DFT results

ScTa₆Sn₆ (P6/mmm) | DFT-r2SCAN | calculated band gap with spin-orbit coupling: 0.00 eV
IrCuZn (C2/m) | DFT-r2SCAN | bulk modulus: 195 GPa
PrRu₃B₂ (P6/mmm) | DFT-r2SCAN | colour CIELAB (L*): 73 | colour CIELAB (a*): 8 | colour CIELAB (b*): 1 | colour CIELAB (C*): 8
Hf6Zn5Ga (Immm) | DFT-r2SCAN | absorption of a small sphere in water (400 to 700 nm): 12 μm²/μm³ | absorption of a small sphere in water (700 to 1350 nm): 3.7 μm²/μm³
MgCu₁₅Zn₄ (P4/mmm) | DFT-r2SCAN | nearest neighbours (Cu–Cu): 2.56 Å | nearest neighbours (Cu–Zn): 2.56 Å | nearest neighbours (Mg–Cu): 2.58 Å
MgHf3Pt2 (Pmc21) | DFT-r2SCAN | nearest neighbours (Hf–Pt): 2.64 Å | nearest neighbours (Mg–Pt): 2.76 Å
Pd₄CuInP (P4/mmm) | DFT-r2SCAN | electrons per atom (filled shells, Pd 4d): 9.2 | band centre from the Fermi level (filled shells, Pd 4d): -3.64 eV | electrons per atom (filled shells, Cu 3d): 9.8 | band centre from the Fermi level (filled shells, Cu 3d): -3.05 eV | electrons per atom (filled shells, In 5s): 1.2 | band centre from the Fermi level (filled shells, In 5s): -6.53 eV
K₃LiCd₂H₈ (P3̄m1) | DFT-r2SCAN | calculated band gap: 4.21 eV